| Crystal | System | Functional | Remark | Shortest pseudocubic lattice constant [Å] | Middle pseudocubic lattice constant [Å] | Longest pseudocubic lattice constant [Å] | Volume per formula unit [Å³] | Largest displacement from an ideal site [Å] |
|---|---|---|---|---|---|---|---|---|
| perovskite phase of NaTaO3 | fully relaxed, space group Pnma | r2SCAN+rVV10 | not checked against measurements | 3.866 | 3.866 | 3.871 | 57.84 | 0.43 |